Compound, Symmetry, Theory, Remark, Result
Na3As, P6_3/mmc, HSE06 with spin–orbit coupling, -, undoped conductivity over relaxation time (600 K) 0.0085 ×10¹⁸ per Ω m s; undoped conductivity over relaxation time (900 K) 0.14 ×10¹⁸ per Ω m s
ordered Ga0.875Al0.125Sb, F-43m, HSE06 with spin–orbit coupling, -, undoped conductivity over relaxation time (600 K) 0.0019 ×10¹⁸ per Ω m s; undoped conductivity over relaxation time (900 K) 0.048 ×10¹⁸ per Ω m s
PtO, P4_2/mmc, r2SCAN with spin–orbit coupling, "The undoped crystal's own electrons and holes change the coefficient by 10 μV/K or more up to 10²⁰ per cm³ at 300 K, up to 10²¹ at 600 K and up to 10²¹ at 900 K, and the second set's often at heavier doping and lower temperature too. Those values hang on the overlap, and on giving electrons and holes the same relaxation time. r2SCAN can close a real gap", "undoped conductivity over relaxation time (a, 300 K) 9.3 ×10¹⁸ per Ω m s; undoped conductivity over relaxation time (a, 600 K) 18 ×10¹⁸ per Ω m s; undoped conductivity over relaxation time (a, 900 K) 30 ×10¹⁸ per Ω m s; undoped conductivity over relaxation time (c, 300 K) 5.5 ×10¹⁸ per Ω m s; undoped conductivity over relaxation time (c, 600 K) 9.7 ×10¹⁸ per Ω m s; undoped conductivity over relaxation time (c, 900 K) 15 ×10¹⁸ per Ω m s"
KSe3, C2, HSE06 with spin–orbit coupling, -, "undoped conductivity over relaxation time (best conducting, 600 K) 0.00015 ×10¹⁸ per Ω m s; undoped conductivity over relaxation time (best conducting, 900 K) 0.011 ×10¹⁸ per Ω m s; undoped conductivity over relaxation time (second, 600 K) 6.7e-05 ×10¹⁸ per Ω m s; undoped conductivity over relaxation time (second, 900 K) 0.0046 ×10¹⁸ per Ω m s; undoped conductivity over relaxation time (third, 600 K) 6e-05 ×10¹⁸ per Ω m s; undoped conductivity over relaxation time (third, 900 K) 0.0045 ×10¹⁸ per Ω m s"
CuMgVO4, Cmcm, r2SCAN with spin–orbit coupling, "The undoped crystal's own electrons and holes change the coefficient by 10 μV/K or more up to 10¹⁸ per cm³ at 900 K, and the second set's often at heavier doping and lower temperature too. Those values hang on the gap, and on giving electrons and holes the same relaxation time. r2SCAN usually makes a gap too narrow. HSE06 gives these bands a gap of 2.62 eV", undoped conductivity over relaxation time (600 K) 4.4e-05 ×10¹⁸ per Ω m s; undoped conductivity over relaxation time (900 K) 0.0052 ×10¹⁸ per Ω m s
rhombohedral Bi, -, HSE06 with spin–orbit coupling, -, "undoped conductivity over relaxation time (a, 300 K) 6.0 ×10¹⁸ per Ω m s; undoped conductivity over relaxation time (a, 600 K) 12 ×10¹⁸ per Ω m s; undoped conductivity over relaxation time (a, 900 K) 21 ×10¹⁸ per Ω m s; undoped conductivity over relaxation time (c, 300 K) 4.4 ×10¹⁸ per Ω m s; undoped conductivity over relaxation time (c, 600 K) 7.9 ×10¹⁸ per Ω m s; undoped conductivity over relaxation time (c, 900 K) 14 ×10¹⁸ per Ω m s"
In5As3S3, Pmm2, HSE06 with spin–orbit coupling, -, undoped conductivity over relaxation time (600 K) 0.00026 ×10¹⁸ per Ω m s; undoped conductivity over relaxation time (900 K) 0.010 ×10¹⁸ per Ω m s
SbSiSe3, R-3, HSE06 with spin–orbit coupling, -, undoped conductivity over relaxation time (600 K) 0.00067 ×10¹⁸ per Ω m s; undoped conductivity over relaxation time (900 K) 0.021 ×10¹⁸ per Ω m s